Simulation summary

## HfNiSi2 in Pmn2_1, +2.25% biaxial strain in the (001) plane, other dimensions held
GGA-PBEsol results
mean nearest-neighbour (NN) spacing: 2.474 Å
shortest Ni–X distance (X in the first shell): 2.395 Å
largest Ni–ligand distance in the first coordination shell: 2.590 Å

## TaNbW2S8 in Cmmm, +1.5% shear strain between [001] and [100]
LDA results
mean nearest-neighbour (NN) spacing: 2.364 Å
shortest W–X distance (X in the first shell): 2.292 Å
largest W–ligand distance in the first coordination shell: 2.438 Å

## MnSiS3, sheet, on the lattice of ZnSiS3
rev-vdW-DF2 results
mean nearest-neighbour (NN) spacing: 2.361 Å
out-of-plane distance between the outermost atoms: 5.482 Å
⟨d⟩ from the Mn site to its 3 NNs: 2.331 Å

## YSc4GaN6 in P4mm, +2% uniaxial strain along [001], other dimensions held
GGA-PBEsol results
mean nearest-neighbour (NN) spacing: 2.161 Å
shortest N–X distance (X in the first shell): 2.023 Å
largest N–ligand distance in the first coordination shell: 2.585 Å

## SnSi2 in P3m1, on the lattice of GeSi2
LDA results
mean nearest-neighbour (NN) spacing: 2.321 Å
⟨d⟩ from the Sn site to its 4 NNs: 2.420 Å

## MgTiCl3 in Cmcm, on the lattice of MgZrCl3
GGA-PBE results
mean nearest-neighbour (NN) spacing: 2.467 Å
⟨d⟩ from the Ti site to its 7 NNs: 2.760 Å

## paraelectric hexagonal YMnO3 in P6_3/mmc, +2% biaxial strain in the (10-10) plane
GGA-PBE results
remark: doubtful: the cells may differ in a second way, such as a distortion that only some of them made, so their differences needn't come from the stated change
mean nearest-neighbour (NN) spacing: 1.997 Å
largest Mn–ligand distance in the first coordination shell: 2.312 Å

## In3Al2GaO6, sheet
GGA-PBEsol results
mean nearest-neighbour (NN) spacing: 1.957 Å
out-of-plane distance between the outermost atoms: 4.380 Å
a-axis lattice constant: 5.503 Å
⟨d⟩ from the O site to its 3 NNs: 2.022 Å

## cubic CaF2, +2.4% biaxial strain in the (001) plane, other dimensions held
GGA-PBEsol results
mean nearest-neighbour (NN) spacing: 2.384 Å
shortest Ca–X distance (X in the first shell): 2.384 Å
largest Ca–ligand distance in the first coordination shell: 2.384 Å

## LaLuO3 in Pnma, +3% uniaxial strain along [010], other dimensions held
GGA-PBE results
mean nearest-neighbour (NN) spacing: 2.259 Å
shortest Lu–X distance (X in the first shell): 2.204 Å
largest Lu–ligand distance in the first coordination shell: 2.294 Å

## NbSe2Br2 in C2/m, +3.6% biaxial strain in the (001) plane, other dimensions held
PBE+D3(BJ) results
mean nearest-neighbour (NN) spacing: 2.566 Å
shortest Br–X distance (X in the first shell): 2.790 Å
largest Br–ligand distance in the first coordination shell: 2.819 Å

## NiSBr, sheet, on the lattice of CrSBr
LDA results
mean nearest-neighbour (NN) spacing: 2.277 Å
out-of-plane distance between the outermost atoms: 5.124 Å
⟨d⟩ from the Ni site to its 6 NNs: 2.316 Å